TaNbSb2 (Imm2), (100) surface, 7.4 Å film by PET-OMAD-S (machine-learned potential) => surface energy 1.8 J/m²
Cd2SeTe (P3m1), (11-20) surface, 11.3 Å film by PBEsol (remark: doubtful: it includes the strain energy of another functional's geometry) => surface energy 0.2 J/m²
(010)-oriented ordered ZnS₀.₇₅Se₀.₂₅ surface (Cm), 3.8 Å film by LDA (remark: doubtful: it includes the strain energy of another functional's geometry) => surface energy 0.5 J/m²
(11-20)-oriented IrCo surface (R-3m), 9.2 Å film by PBE (remark: doubtful: it includes the strain energy of another functional's geometry) => surface energy 2.9 J/m²
(010)-oriented W₃GeSi₅ surface (Fmm2), 6.9 Å film by PBE => surface energy 2.3 J/m²
(11-20)-oriented TiNbN₂ surface (P-6m2), 7.4 Å film by PW91 (remark: doubtful: it includes the strain energy of another functional's geometry) => surface energy 2.8 J/m²
(010)-oriented SnPbSTe surface (Cm), 8.8 Å film by PET-MAD-S 1.6 (machine-learned potential) => surface energy 0.2 J/m²
ilmenite-type ZnSnO3 (R-3), (0001) surface, 4.8 Å film by PBEsol (remark: doubtful: it includes the strain energy of another functional's geometry) => surface energy 0.5 J/m²
(100)-oriented TiMoCu₂ surface (Pmn2₁), 8.8 Å film by PBE => surface energy 1.6 J/m²
(111)-oriented L12 LuGa₃ surface, 7.3 Å film by PBE => surface energy 1.0 J/m²
(100)-oriented CaZnBiF surface (P4/nmm), 6.3 Å film by r2SCAN => surface energy 0.5 J/m²
GeSiC (P3m1), (11-20) surface, 8.3 Å film by PBEsol (remark: doubtful: it includes the strain energy of another functional's geometry) => surface energy 1.0 J/m²
(100)-oriented ordered Hf₀.₅Ti₀.₅GeSi surface (C2), 4.3 Å film by LDA (remark: doubtful: it includes the strain energy of another functional's geometry) => surface energy 1.7 J/m²
(001)-oriented fcc iridium surface, 15.3 Å film by optB86b-vdW (remark: doubtful: it includes the strain energy of another functional's geometry) => surface energy 3.3 J/m²
(110)-oriented PbSn₄Se₅ surface (I4/mmm), 9.0 Å film by SevenNet-l3i5 (machine-learned potential) => surface energy 0.2 J/m²
(001)-oriented Hg₃O₂Cl₂ surface (P2₁/c), 6.4 Å film by PBE (remark: doubtful: the cells may differ in a second way, such as a distortion that only some of them made, so their differences needn't come from the stated change) => surface energy 0.0 J/m²
(010)-oriented Ga₃PAs₂ surface (Imm2), 12.0 Å film by LDA (remark: doubtful: it includes the strain energy of another functional's geometry) => surface energy 0.8 J/m²
(11-20)-oriented Si₂CGe surface (P3m1), 8.7 Å film by PBE => surface energy 0.2 J/m²
VW3 (Cmmm), (010) surface, 11.1 Å film by WC (remark: doubtful: it includes the strain energy of another functional's geometry) => surface energy 3.4 J/m²
CdZnS2 (P3m1), (11-20) surface, 5.9 Å film by SevenNet-0+D3(BJ) (machine-learned potential) => surface energy 0.6 J/m²
rock-salt NaCl (Fm-3m), (110) surface, 9.9 Å film by PBE (remark: doubtful: it includes the strain energy of another functional's geometry) => surface energy 0.3 J/m²; vs expt.: NaCl (Fm-3m): surface energy 0.3 J/m² (in air, splitting)
(001)-oriented wolframite-type manganese(II) molybdate surface, 5.0 Å film by LDA+U (remark: not the ground state; doubtful: it includes the strain energy of another functional's geometry) => surface energy 1.0 J/m²
(100)-oriented LiMnAs surface (P4/nmm), 9.6 Å film by PBEsol (remark: not the ground state) => surface energy 0.9 J/m²
NiCu5 (C2/m), (100) surface, 4.1 Å film by MEAM (force field) => surface energy 1.2 J/m²